Computed values

According to rev-vdW-DF2, CdO3V in P-1 has a ΘD (elastic) of 246.9 K.
At the r²SCAN level, NbTaW2 in Immm shows a ΘD (elastic) of 270.5 K.